Computed values

compound  symmetry  case  theory  remark  result
cesium hexafluoroosmate(V) (CsOsF6)  R-3m  -  mBJ  -  net moment 0.38 μB/atom
2H-VTe2  P63/mmc  -  HSE06  -  net moment 0.33 μB/atom
Li2PdGa  F-43m  -  r2SCAN  -  energy of formation -0.54 eV/atom
In3AlAs4  Pmm2  -  LDA  doubtful: the gap is so narrow that the bands may be crossed or inverted  theoretical band gap 0.10 eV
Zr2S  P63/mmc  +1.5% uniaxial strain along [0001]  HSEsol  without LO-TO splitting  top optical phonon 331 cm-1
B4PAs2Sb  R3m  +0.5% isotropic strain within the (11-20) plane  r2SCAN  -  theoretical smallest direct gap 1.818 eV
Zn2YSnN  P4/mmm  in the Mg2YSnN lattice  PBEsol  -  density of states within about 0.2 eV of the Fermi level 0.171 states/eV per atom; Drude plasma energy (mean over directions) 3.617 eV; Drude plasma energy (in the basal plane) 3.982 eV; Drude plasma energy (along c) 2.744 eV; resistivity times mean free path, ρλ (mean over directions) 30.04 10⁻¹⁶ Ω m²; resistivity times mean free path, ρλ (in the basal plane) 25.67 10⁻¹⁶ Ω m²
calcium magnesium oxide (CaMgO2)  P3121  -  HSE06  -  lowest optical phonon at the zone centre (negative if imaginary) 53.59 cm⁻¹
In6P2As3Sb  Pmm2  -  PET-OMAD-S+D3(BJ) (machine-learned potential)  -  elastic Debye temperature 232.3 K
GeSiC  Imm2  +1.5% uniaxial strain along [100]  GFN1-xTB (tight binding)  -  lowest optical phonon at the zone centre (negative if imaginary) 97.91 cm⁻¹
chalcopyrite CuBSe2  -  uniaxial [110] strain of -1.5%  r2SCAN  without LO-TO splitting  top optical phonon 587 cm-1
Al4ZrTiO10  Amm2  -  LDA  -  theoretical smallest direct gap 3.362 eV
Zr2Se  P4/nmm  -  PBEsol  -  density of states within about 0.2 eV of the Fermi level 0.727 states/eV per atom; Drude plasma energy (mean over directions) 3.426 eV; Drude plasma energy (in the basal plane) 3.802 eV; Drude plasma energy (along c) 2.513 eV; resistivity times mean free path, ρλ (mean over directions) 16.03 10⁻¹⁶ Ω m²; resistivity times mean free path, ρλ (in the basal plane) 13.64 10⁻¹⁶ Ω m²
RuCuO3  Pmmm  -  LDA  -  density of states within about 0.2 eV of the Fermi level 0.620 states/eV per atom
Ta2W3Ti4  P-3m1  -  AM05  doubtful  density of states within about 0.2 eV of the Fermi level 1.640 states/eV per atom
YNiHgSi2  I-4m2  -  HSE06  without LO-TO splitting  top optical phonon 475 cm-1
LiZrRhSn  F-43m  -  BEEF-vdW  -  volume 17.1 Å³/atom
ZrSnSSe3  Cm  -  LDA  -  lowest optical phonon at the zone centre (negative if imaginary) 26.93 cm⁻¹
WCrB2  Amm2  -  r2SCAN  -  theoretical band gap 0.00 eV
TeAsI  P3m1  -  HSE06+D3  -  theoretical band gap 1.46 eV
SrAgGaGe2  I-4m2  -  PET-MAD-S 1.6 (machine-learned potential)  without LO-TO splitting  top optical phonon 218 cm-1
W2Mo2Se7S  P1  -  r2SCAN+D3(BJ)  -  volume 20.2 Å³/atom
TlMgInCl6  P312  -  PBEsol  -  static permittivity 9.2
hexagonal cadmium telluride  -  uniaxial [0001] strain of -1%  LDA  -  lowest optical phonon at the zone centre (negative if imaginary) 25.66 cm⁻¹
Ti2Ag  I4/mmm  -  PET-OMAD-S (machine-learned potential)  -  volume 16.5 Å³/atom
ScTi2B4  Immm  -  PBEsol  -  theoretical band gap 0.00 eV
Mg6ZrO8  Fm-3m  -  r2SCAN  -  lattice constant a 8.578 Å; density 3.842 g/cm³; mean distance to the nearest neighbour 2.106 Å
TiSe2  R3m  -  rVV10  without LO-TO splitting  top optical phonon 280 cm-1
Y4Ru3In  P4/mmm  -  PBEsol  -  density of states within about 0.2 eV of the Fermi level 0.582 states/eV per atom; shear modulus (Hill average) 41.33 GPa; Young's modulus (Hill average) 109.8 GPa; elastic constant C11 161.5 GPa; elastic constant C12 82.70 GPa; elastic constant C13 82.09 GPa
In4P3As  Pmm2  -  r2SCAN  -  lattice constant a 4.212 Å; lattice constant b 8.429 Å; lattice constant c 5.951 Å; density 4.928 g/cm³; mean distance to the nearest neighbour 2.568 Å
NaAgSe  Cmme  -  MACE-MPA-0 (machine-learned potential)  doubtful: it relaxed to a cell whose proportions differ from the given one's by over 8%  energy of formation -0.61 eV/atom
TiPd  P21/m  -  v2-sregTM  -  density of states within about 0.2 eV of the Fermi level 1.047 states/eV per atom; mean Fermi velocity 3.032 10⁵ m/s